Simulation summary

## hexagonal Ta$_{2}$GaC(0001)/trigonal Pr$_{2}$O$_{2}$S(0001) contact
r2SCAN+rVV10 with HSE06 band edges results
remark: this method failed a lab check: a barrier's change between two metals on one substrate; 4f levels left out
Φ$_{Bn}$: 0.69 eV
Φ$_{Bp}$: 3.19 eV

## L12 ThRh$_{3}$(111)/monoclinic Nb$_{2}$O$_{5}$(100) contact
r2SCAN+rVV10 with HSE06 band edges results
remark: this method failed a lab check: a barrier's change between two metals on one substrate
Φ$_{Bn}$: 0.45 eV
Φ$_{Bp}$: 3.66 eV

## interface between TiC(111) and 4H-SiC(000-1)
hybrid DFT (HSE06) results
remark: the cell has a built-in field; an idealized interface; the same calculation in r2SCAN failed its lab check on Si and Ge
barrier height for electrons (Φ$_{B}$,n): 0.42 eV
p-type Schottky barrier height: 2.72 eV

## Ag on AlGaN2(0001)
r2SCAN with HSE06 band edges results
remark: this method failed its lab check
Φ$_{Bn}$: 1.61 eV
Φ$_{Bp}$: 2.57 eV